Simulation summary

formula  system  method  remark  fraction of spectral weight remaining in the unfolded band at the Fermi surface (FS) [%]  site-projected band weight on H (Fermi surface) [%]  contribution of the replaced host atom to the band at the Fermi surface before doping [%]
rutile-phase GeO2 (space group P42/mnm) with 1.04% of the O atoms replaced by H (7.5×10²⁰ cm⁻³)  periodic array of neutral dopants, at the undoped r2SCAN lattice, no spin-orbit coupling  LAK on r2SCAN geometries  not checked against measurements  67  0.5  0.4